Simulation summary

The etch step (*O)SiF3 + HF(g) → *OH + SiF4(g) (HF breaking the last Si-O back bond; once the site has reacted with 2 HF) on amorphous SiO2 with 4.1 OH per nm² (at a site where one Si atom starts bonded to F at 1.56, F at 1.57, F at 1.57, O at 1.60 Å, 1.45 nm² cell) was studied in RPBE//r2SCAN+rVV10 (remark: not checked against measurements; one patch of a glass that a learned potential made; one site of one small amorphous model; the surface is metastable, as it has a lower form), where its reactant adsorption energy before reaction (negative means binding) equals -0.26 eV, its reaction energy from the separated reactants to the separated products equals -0.34 eV, its E_rxn at the best site found, isolated reactants to isolated products equals -0.47 eV and its reaction energy before product desorption, relative to the separated reactants equals -0.30 eV.
The etch step H2O2(g) → H2O (near the surface, with no covalent bond to it) + O (on the site's own Si and its neighbour Ge), with the surface's Si-Ge (the named bond) parted (the first reaction of H2O2 near the Si-Ge dimer bond of (*Ge)2(*GeH)SiH; Ge in place of three of the site's Si neighbours) on Si(100)-(2×1):H with one H on each dimer atom (in-plane supercell area: 1.18 nm2) was studied in r2SCAN+rVV10 (remark: not checked against measurements), where its reactant adsorption energy before reaction (negative means binding) equals -0.25 eV and its reaction energy from the separated reactants to the product equals -4.73 eV.
The reaction H(g) + Cl* → HCl(g) (abstraction by a radical) at a surface Ge atom next to Si on Si(001)-(2×1)-Cl surface (2.36 nm² simulation cell) was studied in HSE06-D3(BJ)//r2SCAN+rVV10 with a CCSD(T) cluster correction (remark: not checked against measurements), where its reactant adsorption energy (negative if bound) equals -0.02 eV, its reaction energy from separated reactants to separated products equals -0.91 eV, its reaction energy ΔE, separated reactants → adsorbed products (before desorption) equals -1.05 eV and its desorption energy of the gaseous product equals 0.14 eV.